| Compound | Space group | Case | Functional | Remark | Result |
|---|---|---|---|---|---|
| PtSi | Pnma | free-standing (100) slab, 1.68 nm thick,, 24 atomic layers, both faces Si-terminated and cut 0.96 Å above the next Pt layer | RPBE on rescaled r2SCAN geometries | not checked against measurements | excess energy over the bulk crystal (0 K) 0.142 eV/atom; excess energy per nominal surface area (0 K) 1.25 J/m² |
| α-quartz SiO2(10-10) with 7.6 vicinal silanols per nm², after replacing 2.3 OH per nm² by F | - | 1.31 nm² cell | rev-vdW-DF2//r2SCAN+rVV10 | - | shift of the vacuum level from the unmodified surface (against the potential deep in the slab) -0.06 eV |
| amorphous indium gallium zinc oxide with an atomic ratio of In:Ga:Zn = 3:1:2 | - | O atom (bonded to 1 In, 1 Ga and 1 Zn; 2.03 Å from the defect) at interstitial H (charge +1; as a hydroxyl; nearest metals Zn at 2.5 Å, In at 2.5 Å, In at 2.8 Å, In at 2.9 Å and Ga at 2.9 Å) | HSE06 on r2SCAN geometries | such values missed their lab check; a learned potential made the glass | quadrupole coupling C_Q of ¹⁷O 3.94 MHz |
| aqueous-phase reaction of OH⁻ with SiF3-SiH2SiH3 (Si cluster model) that breaks the Si-Si bond | - | 3 further explicit waters, etchant at 1 mol/L, associative path | DLPNO-CCSD(T)/CBS//B3LYP-D4 plus ωB97M-V/SMD solvation | this method missed its lab check; the change with temperature is unreliable | log10 of the Eyring rate per bond in s⁻¹ (80 °C, 1 mol/L of etchant) 3.4 |
| diamond cubic Si | Fd-3m | Pt on Si's site next to interstitial Li, net spin 1 μB at charge 0 and 2 μB at charge -1 | HSE06 hybrid DFT | the spin is unsure | transition level above valence band (0/-1) 0.91 eV; transition level below conduction band (0/-1) 0.23 eV |
| amorphous Ga-Zn oxide (Ga:Zn = 1:5) | - | O atom (bonded to 4 Zn at 1.90 to 2.06 Å), defect-free, quenched sample 3 | LAK on r2SCAN geometries | such values missed their lab check; a learned potential made the glass | quadrupole coupling C_Q of ¹⁷O 2.17 MHz |
| ZrHfO4 | Pc | N-on-O substitution, on the O site with 2 Hf + 1 Zr neighbours at a mean 2.11 Å, net spin 1 μB at charge 0 and 0 μB at charge -1, in a metastable form at charge -1 | r2SCAN meta-GGA | one charge is never the lowest (negative U); the host also self-traps holes; from an extrapolated curve; such barriers missed their lab check, and real ones can be far lower | classical capture barrier from the configuration-coordinate curves (hole capture at charge -1) 0.05 eV |
| wurtzite AlN | P63mc | Li on Al's site next to Zn on Al's site, charge 0, spin 3/2, about Cs symmetry, nucleus: Al with 4 N at 1.87 to 1.89 Å, 1.89 Å from the atom with the most spin, mean of 2 alike, the lower in isotropic coupling's size of 2 such | HSE06 hybrid DFT | - | quadrupole coupling eQVzz/h of ²⁷Al 4.06 MHz; field-gradient asymmetry η 0.57; net spin on the atom (in its Voronoi cell) -0.002 electrons; net s spin on the atom (in its PAW sphere) -0.003 electrons; net p spin on the atom (in its PAW sphere) -0.005 electrons; net d spin on the atom (in its PAW sphere) 0.004 electrons |